Calculated properties

## NbW2Cu2Al4 (space group C2/m)
DFT-PBEsol results
remark: doubtful: the cell and its end members may not have kept one structure
energy of mixing ΔE$_{mix}$ (reference states: W$_3$Cu$_2$Al$_4$ and Nb$_3$Cu$_2$Al$_4$, both in space group C2/m): 11.04 meV atom⁻¹